## barium iridium boride (BaIr2B2) (No. 139), neutral boron vacancy, vs. pure elements, 25 atoms/cell
BLYP results
remark: doubtful: it includes the strain energy of another functional's geometry
formation energy: 1.62 eV

## sodium selenide (NaSe) (No. 194)
RS-DDH results
calculated band gap: 1.52 eV

## intermetallic Ti2Ni (No. 227), nickel-site silver, 1 of 8 replaced
r2SCAN+rVV10 results
density of states within about 0.4 eV of the Fermi level: 1.197 states/eV per atom

## CaIrIn2 (Cmcm), (010) surface, 10.4 Å film
PBEsol results
surface energy: 0.80 J/m²

## intermetallic La3Zn2(101) surface (No. 139), 3.7 Å thick film
LDA results
work function: 2.97 eV

## ZnPSeS2, neutral Se-on-P antisite in a sheet, 30-atom cell, from the pure elements
PBEsol results
remark: doubtful: the cell, or its vacuum, may be too small for this result
formation energy: 1.88 eV

## rhodium nickel silicide (RhNiSi2) (No. 99)
optPBE-vdW results
remark: doubtful: the cell is unstable against strain in DFT
bulk modulus: 172 GPa

## Ba2AgSi, (11-20) film, about 9 Å thick (on the ordered crystal's own axes), with Zn for the outermost Ag
r2SCAN results
density of states within about 0.2 eV of the Fermi level: 0.829 states/eV per atom

## intermetallic PtCd2Ag2 (No. 8)
WC results
density of states within about 0.4 eV of the Fermi level: 0.316 states/eV per atom

## Pb4Cd2Sn2AsTe7 (No. 8), middle dopant–dopant configuration
LDA results
interaction energy of the pair (negative for attraction): 0.012 eV

## VMo4GeSi2 (No. 140)
BLYP results
density of states within about 0.4 eV of the Fermi level: 0.603 states/eV per atom

## Ti2Cr2C3N(11-20) surface (No. 166), 5.9 Å thick film
HISS results
remark: doubtful: it includes the strain energy of another functional's geometry
surface energy: 2.66 J/m²